DFT results

harmonic transition-state theory on r²SCAN+rVV10//rev-vdW-DF2 predicts that the reaction Ru(CH3NC(CH3)NCH2)(Me-amd)* → Ru(Me-amd)* + CH3NC(CH3)NCH2* on Al/Ru-terminated RuAl(110) (Me-amd: N,N'-dimethylacetamidinate) (remark: the same calculation in rev-vdW-DF2 missed its lab check on barriers; the barrier may be too low, as DFT didn't follow the whole path; the barrier may be far too high, as the path may not begin at the reactant's lowest pose; the slab's lower magnetic state isn't used) has a log₁₀ of the forward rate constant kf (s⁻¹) at 200 °C of -4.8, a log₁₀ of the forward rate constant kf (s⁻¹) at 300 °C of -1.5, a log₁₀ of the forward rate constant kf (s⁻¹) at 400 °C of 0.8 and a base-10 logarithm of the per-site reverse rate constant in s⁻¹ at 300 °C and unit coverages of -2.8. harmonic transition-state theory on RPBE//rev-vdW-DF2 gives the reaction H2* + Cl* → HCl* + H* on Sc/Si-terminated ScSi(010) (axes c < a < b) (remark: freeing the products takes more than this barrier; probably too high; no saddle, and the path may rise further; a reactant or product has no intact minimum) a common logarithm of the rate constant of the forward reaction in s⁻¹ per site, at 200 °C and unit coverages of -6.7, a common logarithm of the rate constant of the forward reaction in s⁻¹ per site, at 300 °C and unit coverages of -3.2 and a common logarithm of the rate constant of the forward reaction in s⁻¹ per site, at 400 °C and unit coverages of -0.7. harmonic transition-state theory on rev-vdW-DF2 predicts that the reaction Hacac* → acac* + H* on Al-terminated Ni2Al3(10-11) (Hacac: acetylacetone (enol), acac: acetylacetonate) (remark: this method missed its lab check on barriers) has a log₁₀ of the forward rate constant kf (s⁻¹) at 200 °C of 3.1, a log₁₀ of the forward rate constant kf (s⁻¹) at 300 °C of 4.9, a log₁₀ of the forward rate constant kf (s⁻¹) at 400 °C of 6.2, a base-10 logarithm of the per-site reverse rate constant in s⁻¹ at 300 °C and unit coverages of -3.5 and a log10 of the reactive sticking coefficient at 300 °C of 0.0. harmonic transition-state theory on r²SCAN+rVV10//rev-vdW-DF2 predicts that the reaction Al(CH3)2Cl* → Al(CH3)Cl* + CH3* on Al/Ni-terminated NiAl(110) precovered with 3.0 (EtCp) per nm² (1.64 nm² cell) (remark: the same calculation in rev-vdW-DF2 missed its lab check on clean surfaces' barriers; it may split as it lands; may be too fast, as any rise to the separated fragments isn't counted) has a log₁₀ of the forward rate constant kf (s⁻¹) at 200 °C of -6.3, a log₁₀ of the forward rate constant kf (s⁻¹) at 300 °C of -3.1 and a log₁₀ of the forward rate constant kf (s⁻¹) at 400 °C of -0.9. harmonic transition-state theory on r²SCAN+rVV10//rev-vdW-DF2 gives the reaction SiN(CH3)2* → N(CH3)2* + Si* on Mo/Si-terminated tetragonal MoSi2(110) (remark: the same calculation in rev-vdW-DF2 missed its lab check on barriers) a log₁₀ of the forward rate constant kf (s⁻¹) at 200 °C of 6.2, a log₁₀ of the forward rate constant kf (s⁻¹) at 300 °C of 7.4, a log₁₀ of the forward rate constant kf (s⁻¹) at 400 °C of 8.3 and a base-10 logarithm of the per-site reverse rate constant in s⁻¹ at 300 °C and unit coverages of 6.2. harmonic transition-state theory on rev-vdW-DF2 predicts that the reaction Ni(CH2CHCH2)(Cp)* + O* → Ni(CH2CHCH2)* + cyclo[CH(O)CHCHCHCH]* on Ni(111) (remark: this method missed its lab check on barriers; the path may rise further; a lower minimum lies just before the saddle; only an estimate, as no saddle converged) has a common logarithm of the rate constant of the forward reaction in s⁻¹ per site, at 200 °C and unit coverages of 8.7, a common logarithm of the rate constant of the forward reaction in s⁻¹ per site, at 300 °C and unit coverages of 9.3 and a common logarithm of the rate constant of the forward reaction in s⁻¹ per site, at 400 °C and unit coverages of 9.7. harmonic transition-state theory on RPBE//rev-vdW-DF2 predicts that the reaction Rh(hfac)(CO)2* + H* → Rh(CO)2* + Hhfac* on Rh(111) precovered with 7.6 H per nm² (1.57 nm² cell, Hhfac: hexafluoroacetylacetone (enol), hfac: hexafluoroacetylacetonate) (remark: the barrier may be too low, as DFT didn't follow the whole path; DFT didn't follow the whole path; may be too fast, as any rise to the separated fragments isn't counted) has a common logarithm of the rate constant of the forward reaction in s⁻¹ per site, at 200 °C and unit coverages of 4.4, a common logarithm of the rate constant of the forward reaction in s⁻¹ per site, at 300 °C and unit coverages of 6.1 and a common logarithm of the rate constant of the forward reaction in s⁻¹ per site, at 400 °C and unit coverages of 7.2. harmonic transition-state theory on r²SCAN+rVV10//rev-vdW-DF2 predicts that the reaction AlCl3* → AlCl2* + Cl* on Al-terminated θ-CuAl2(001) precovered with 2.2 dmap per nm² (1.83 nm² cell, dmap: 1-dimethylamino-2-propoxide) (remark: the same calculation in rev-vdW-DF2 missed its lab check on clean surfaces' barriers; the surface itself rearranges; the layer rearranges into a higher form than its reference, and a lower one may exist; may be too fast, as any rise to the separated fragments isn't counted) has a log₁₀ of the forward rate constant kf (s⁻¹) at 200 °C of 6.5, a log₁₀ of the forward rate constant kf (s⁻¹) at 300 °C of 7.5 and a log₁₀ of the forward rate constant kf (s⁻¹) at 400 °C of 8.3.